Simulation summary

Task: estimate the DFT (r2SCAN) result for Zr on the Sn site in tetragonal rutile SnO<sub>2</sub> (remark: this charge state isn't settled).
Answer: nearest-neighbor Zr-O distance (charge state +1) 1.99 Å and magnitude of the Zr displacement from its lattice site for defect charge +1 0.22 Å